DFT results

BEEF-vdW gives Ca$_2$AgZn$_3$As$_4$ in P-3m1, No. 164 (compare: mixture) a DFT formation energy E$_{form}$ (BEEF-vdW) of -0.560 eV/atom, a BEEF-vdW ensemble standard deviation of the formation energy of 0.109 eV/atom, an uncertainty in the energy above the competing-phase mixture of 8 meV per atom and a fraction of the ensemble in which it is lower in energy than the mixture of competing phases of 0.00 %.